Calculated properties

At the PET-OMAD-S (machine-learned potential) level, In6AlGaSe8 (P-42m) (remark: doubtful: the cell and its end members may not have kept one structure) shows a mixing energy relative to In3GaSe4 and In3AlSe4 in the I-42m structure of -0.006 meV per atom.